Calculated properties

ωB97X-D3(BJ) predicts that the transition state of the gas-phase oxidative addition Mo(C6H6)(CO)2 + NH3 → MoH(C6H6)(NH2)(CO)2 (singlet path) has an abs(ν_imag) of 968 1/cm, a length of the extra carbon-hydrogen bond connecting the two reaction partners of 1.77 Å, a C-H MBO (additional reactant–reactant bond) of 0.17 and a net charge of the first reactant fragment from Hirshfeld population analysis of 0.17 e.
DFT-r2SCAN gives an O atom (neighbours Zn at 1.88 Å (which has 4 O), Zn at 1.91 Å (4 O), In at 2.07 Å (5 O); 3.73 Å from the defect) at an O vacancy (charge 0; the missing O was bonded to 3 In; nearest metals In at 2.0 Å, Zn at 2.2 Å, In at 2.4 Å, In at 2.5 Å and In at 2.9 Å) in amorphous In-Ga-Zn oxide (In:Ga:Zn = 5:1:3) (remark: such values missed their lab check; a learned potential made the glass; the structure isn't a minimum in HSE06; it may ionize in a larger cell) a ¹⁷O quadrupole coupling constant (C_Q) of 4.36 MHz and an electric field gradient asymmetry parameter of 0.74.
transition-state theory on rev-vdW-DF2//r2SCAN+rVV10 predicts that the reaction [C5H13O2Si]* + Mo(PhEt)2 → [C5H13O2Si]Mo(PhEt)* + PhEt (Mo(PhEt)2 = bis(ethylbenzene)molybdenum) at a full inhibitor layer of trimethoxy(propyl)silane (bound by Si(nPr)(OMe)3 + H* → SiC5H13O2* + CH4O; 2.8 per nm²), less one molecule per cell, on amorphous SiO2 surface with an OH density of 4.1 nm⁻² (at a gas pressure of 10 Pa, in a 1.45 nm² simulation cell) (remark: not checked against measurements; from a constrained structure, not a true saddle; one patch of a glass that a learned potential made; the constraint may raise the top; the slab has a lower form; with estimated vibrations) has a log10[k(250 °C)/s⁻¹] for the adsorbed precursor state reacting of -15.1.
PBEsol + non-self-consistent spin-orbit coupling on rescaled r2SCAN geometries predicts that a free-standing [010] nanowire (d = 0.47 nm) of IrSi [Pnma] (4 atoms/cell, cell formula Ir2Si2, 300 K, I ∥ wire axis) (remark: not checked against measurements) has a conductance in the ballistic limit (Fermi energy shifted by -0.2 eV) of 1.47 G₀, a conductance in the ballistic limit (Fermi energy shifted by -0.1 eV) of 1.70 G₀, a conductance in the ballistic limit (Fermi energy shifted by +0.1 eV) of 1.99 G₀ and a conductance in the ballistic limit (Fermi energy shifted by +0.2 eV) of 2.01 G₀.
HSE06 on r2SCAN geometries predicts that an In atom (bonded to 5 O; 2.25 Å from the defect) at an O vacancy (charge +2; the missing O was bonded to 2 In and 1 Ga; nearest metals In at 2.3 Å, Ga at 2.4 Å, In at 2.4 Å, In at 2.7 Å and Ga at 3.5 Å) in amorphous oxide with a metal composition of In:Ga:Zn = 2:1:1 (remark: such values missed their lab check, which had only other elements; a learned potential made the glass; includes a lasting rearrangement of the glass) has an indium-115 quadrupolar coupling C_Q of 184 MHz.
PBEsol ΔSCF on HSE06 geometries predicts that an O atom (bonded to 2 Si at 1.62 to 1.66 Å with an angle of 144°; 3.2 Å from the defect's centre; 1.7 Å into the amorphous SiO2 from the interface) at a Si dangling bond (backed by three Si, a model of the Pb1 centre) (charge -1; 0.3 Å into the Si from the interface) in a stack of nitrided SiO2/Si(001) (remark: atoms' shifts narrowly missed their lab check; one small model of the interface) has an O 1s BE shift (reference: mean peak position inside the amorphous SiO2, defect absent) of -1.23 eV, an O 1s binding energy shift due to initial-state effects, relative to the line averaged over the interior of the amorphous SiO2 before the defect is introduced of -0.59 eV and a final-state relaxation component of the oxygen 1s photoemission shift from the average line inside the amorphous SiO2 before the defect is introduced of -0.64 eV.
r2SCAN+rVV10 predicts that the reaction O-H* + MoO2Cl2 → O-MoO2Cl* + HCl at a full inhibitor layer of butylamine (bound by BuNH2 + OH* → C4H10N* + H2O; 3.6 per nm²) on amorphous Al2O3 with 7.2 OH per nm² (1.11 nm² cell) (remark: an unconfirmed saddle; one patch of a glass that a learned potential made; the slab has a lower form) has a r‡(H–Cl) for the reacting atoms of 1.54 Å, a r‡(Mo–O) for the reacting atoms of 1.94 Å, a r‡(O–H) for the reacting atoms of 1.20 Å and a r‡(Mo–Cl) for the reacting atoms of 3.22 Å.
rev-vdW-DF2 predicts that AlBr3(ads) → AlBr2(ads) + Br(ads) on Al-terminated Al3Ta(110) has a TS Al···Br distance (bond cleavage) of 4.97 Å, a modulus of the imaginary harmonic frequency of the transition structure on a rigid slab of 15 1/cm, a Bader charge on the adsorbate in the transition state (net) of -1.18 e and a change in forward activation energy on including zero-point energy of -0.01 eV.